Compound  Space group  System  Functional  Remark  Result
(11-20)-oriented AgCuAl surface  P3m1, no. 156  thickness t = 7.0 Å  RPBE  -  N(E) within ~0.2 eV of EF 0.274 states/eV per atom
RuAl (ruthenium aluminide)  -  (110) surface slab, roughly 11 Å in thickness, outermost Al sites occupied by Si  r²SCAN+SOC  -  N(E) within ~0.2 eV of EF 0.700 states/eV per atom
TaNbAl6  C2/m, no. 12  -  rev-vdW-DF2  -  N(E) within ~0.2 eV of EF 0.139 states/eV per atom
TiSi (titanium monosilicide)  Cmmm, no. 65  (0 1 0) slab, thickness t = 12.6 Å  WC  -  N(E) within ~0.2 eV of EF 0.687 states/eV per atom
TiCu2  -  (001) surface slab, roughly 9 angstroms thick, using the ordered phase's crystallographic axes  LDA  -  N(E) within ~0.2 eV of EF 0.720 states/eV per atom
Sr  Im-3m  -  r²SCAN+rVV10  -  N(E) within ~0.2 eV of EF 1.621 states/eV per atom; average band velocity magnitude at EF 2.971 10⁵ m/s
(0 1 0)-oriented ZrTiNbN3 surface  Imm2, no. 44  thickness t = 6.6 Å  rev-vdW-DF2  -  N(E) within ~0.2 eV of EF 0.375 states/eV per atom
(1 0 0)-oriented FeB-type zirconium monosilicide surface  -  thickness t = 13.9 Å  AM05  -  N(E) within ~0.2 eV of EF 0.514 states/eV per atom
RuIrSi2  -  (110) surface slab, roughly 15 Å in thickness, outermost Ru sites occupied by Pd  rev-vdW-DF2  -  N(E) within ~0.2 eV of EF 0.554 states/eV per atom
Ru3Rh4  C2/m  (100) surface, 13.4 Å film  LDA  -  N(E) within ~0.2 eV of EF 1.342 states/eV per atom
(1 0 1)-oriented PtGe4 surface  P4/nbm, no. 125  thickness t = 5.7 Å  GGA-PBE  -  N(E) within ~0.2 eV of EF 0.390 states/eV per atom
(0 0 1)-oriented PdAu2 surface  I4/mmm, no. 139  thickness t = 6.0 Å  r²SCAN  doubtful: the k-mesh, or the interpolation on it, may be too coarse  N(E) within ~0.2 eV of EF 0.396 states/eV per atom
Ni2GeSi  Pmc2_1, no. 26  -  GGA-PBEsol  -  N(E) within ~0.2 eV of EF 0.274 states/eV per atom
(1 1 0)-oriented TaWMo2 surface  Fm-3m, no. 225  thickness t = 9.0 Å  GGA-PBEsol  doubtful  N(E) within ~0.2 eV of EF 0.693 states/eV per atom
Fe2GeSi  P2_1, no. 4  -  r²SCAN  -  N(E) within ~0.2 eV of EF 0.768 states/eV per atom; spin polarization near the Fermi level -49.53 %; largest single-site spin moment (m_max) 1.577 Bohr magnetons
C40 NbSi2  P6222  -  r²SCAN  -  N(E) within ~0.2 eV of EF 0.337 states/eV per atom
LaPd2Sb2  P4/nmm  -  r²SCAN+rVV10  -  N(E) within ~0.2 eV of EF 0.359 states/eV per atom
(1 1 1)-oriented Co3Pt surface  Pm-3m, no. 221  thickness t = 8.3 Å  GGA-PBEsol  -  N(E) within ~0.2 eV of EF 1.096 states/eV per atom; spin polarization near the Fermi level -71.87 %; largest single-site spin moment (m_max) 1.806 Bohr magnetons
(1 0 0)-oriented TaIrSi2 surface  Pmn2_1, no. 31  thickness t = 8.3 Å  GGA-PBE  -  N(E) within ~0.2 eV of EF 0.567 states/eV per atom
(0 1 0)-oriented VCoSi surface  Pnma, no. 62  thickness t = 5.3 Å  GGA-PBEsol  -  N(E) within ~0.2 eV of EF 1.441 states/eV per atom
(1 0 0)-oriented VCrPt4 surface  C2/m, no. 12  thickness t = 8.4 Å  GGA-PBE  not the ground state  N(E) within ~0.2 eV of EF 0.926 states/eV per atom; spin polarization near the Fermi level 25.67 %; largest single-site spin moment (m_max) 3.062 Bohr magnetons
ZrTiN2  P-6m2, no. 187  -  GGA-PBEsol  -  N(E) within ~0.2 eV of EF 0.272 states/eV per atom
Pt (platinum)  -  (001) surface slab, roughly 10 angstroms thick  LDA  -  N(E) within ~0.2 eV of EF 1.891 states/eV per atom
NiO  Fm-3m  (001) surface, 8.4 Å film  revPBE  not the ground state  N(E) within ~0.2 eV of EF 0.446 states/eV per atom; largest single-site spin moment (m_max) 1.539 Bohr magnetons